With r2SCAN+SOC, we obtain for a Ge dopant on a Si site (Ge_Si) in orthorhombic hafnium tantalum tungsten silicide HfTa2WSi2 (#42) (1-in-12 replacement) (remark: doubtful: it includes the strain energy of another functional's geometry) a substitution energy of 0.8 eV.

Calculations on cubic zirconium cobalt germanide Zr4Co7Ge6 (#229) with r2SCAN meta-GGA (remark: doubtful: a missing or small moment may come from starting with too little spin, or none) yield a density of states within about 0.4 eV of the Fermi level of 0.527 states/eV per atom.

With r2SCAN meta-GGA, we obtain for a neutral missing Zn atom (v_Zn) in orthorhombic Pd-Au-Zn compound Pd2Au5Zn (#55) (periodic cell with 32 atoms) a density of states within about 0.4 eV of the Fermi level of 0.285 states/eV per atom.

With DFT (PBEsol), we obtain for neutral antisite Zn on the Bi sublattice (Zn_Bi) in cubic Cu-Zn-Bi compound CuZnBi (#216) (periodic cell with 24 atoms) a density of states within about 0.4 eV of the Fermi level of 0.343 states/eV per atom.